First-principles data

1. InAlP2 [P-4m2, tetragonal], substitutional Na impurity at the In site: HSE06 (remark: not converged with the cell's size; a charge may not be stable) charge-state transition level (0/+) referenced to the VBM 0.36 eV, charge-state transition level (0/+) under the CBM 1.91 eV